First-principles data

Calculations on a Ca substitutional on Al adjacent to a Cl substitutional on O in alpha-alumina (No. 167) (charge 0, atom: Al with 5 O at 1.78 to 2.01 Å and 1 Cl at 2.13 Å, 2.1 Å from the defect) with PBEsol ΔSCF on r²SCAN geometries (remark: such values missed their lab check, which had only other elements) yield an Al 2p core-level shift (CLS) referenced to the ideal bulk crystal of 0.04 eV. Calculations on Al on Si's site next to interstitial Na in alpha-quartz SiO2 (P3221) (charge 0, atom: Al with 4 O at 1.70 to 1.77 Å, part of the defect) with PBEsol ΔSCF on r²SCAN geometries (remark: such values missed their lab check, which had only other elements) yield an Al 2p core-level shift with respect to Al_Si in the -1 charge state of 1.22 eV. With r²SCAN ΔSCF, we obtain for a Zr substitutional on Al adjacent to a N-site vacancy in wurtzite aluminum nitride (No. 186) (charge -2, atom: Al with 3 N at 1.97 to 1.98 Å, 1.8 Å from the defect) (remark: such values missed their lab check, which had only other elements) an Al 2p core-level shift (CLS) referenced to the ideal bulk crystal of -2.06 eV, an initial-state component of the aluminum 2p XPS chemical shift, referenced to the defect-free host of -1.47 eV and a core-hole screening component of the aluminum 2p XPS chemical shift vs. the defect-free crystal of -0.59 eV. With HSE06 ΔSCF on r²SCAN geometries, we obtain for an Al substitutional on Si adjacent to a P substitutional on C in 4H-silicon carbide (4H polytype, charge 0, on the C site with 4 Si at 1.89 Å and the Si site with 4 C at 1.88 to 1.89 Å, atom: Al with 3 C at 1.94 Å and 1 P at 2.23 Å, part of the defect) (remark: such values missed their lab check, which had only other elements) an Al 2p core-level shift with respect to Al_Si in the -1 charge state of 0.52 eV. Calculations on an Al atom (bonded to 4 O at 1.81 to 2.06 Å; 1.7 Å from the defect's centre; at the interface) at an O vacancy (charge -2; 0.5 Å into the amorphous HfO2 from the interface) in a stack of a-HfO₂/a-Al₂O₃ stack with HSE06 ΔSCF (remark: atoms' shifts narrowly missed their lab check; one small model of the interface; includes a wider rearrangement of the stack; the frozen core made Al's shifts 12% off in test molecules) yield an Al 2p XPS peak shift toward higher binding energy from the average position inside the amorphous Al₂O₃ before the defect is introduced of -0.75 eV. With PBEsol ΔSCF on r²SCAN geometries, we obtain for Al on Ga's site next to Li on Ga's site in beta-Ga2O3 (C2/m) (charge -2, on the Ga site with 6 O at 1.94 to 2.07 Å, atom: Al with 6 O at 1.80 to 2.09 Å, part of the defect) (remark: such values missed their lab check, which had only other elements) an Al 2p core-level shift with respect to Al_Ga in the 0 charge state of -1.00 eV. With HSE06 ΔSCF on r²SCAN geometries, we obtain for a Si substitutional on Al adjacent to an As-site vacancy in zincblende aluminum arsenide (No. 216) (charge 0, atom: Al with 3 As at 2.47 to 2.52 Å, 2.1 Å from the defect) (remark: such values missed their lab check, which had only other elements; one k-point can split like atoms by about 0.3 eV) an Al 2p core-level shift (CLS) referenced to the ideal bulk crystal of 0.13 eV. With PBEsol ΔSCF on HSE06 geometries, we obtain for an Al atom (bonded to 5 O at 1.84 to 1.98 Å; 3.0 Å from the defect's centre; 1.7 Å into the amorphous Al2O3 from the interface at the Si face (0001) of 4H-SiC) at interstitial H (charge +1; 1.2 Å into the amorphous Al2O3 from the interface at the Si face (0001) of 4H-SiC) in a stack of Al₂O₃ on (0001) 4H-SiC (remark: atoms' shifts narrowly missed their lab check; one small model of the interface; the frozen core made Al's shifts 12% off in test molecules) an Al 2p XPS peak shift toward higher binding energy from the average position inside the amorphous Al₂O₃ before the defect is introduced of 0.27 eV, an Al 2p ΔBE (initial-state part, ref. mean BE inside a-Al₂O₃ without the defect) of 0.50 eV and a ΔBE(Al 2p), final-state component, w.r.t. avg. BE inside defect-free a-Al₂O₃ of -0.23 eV.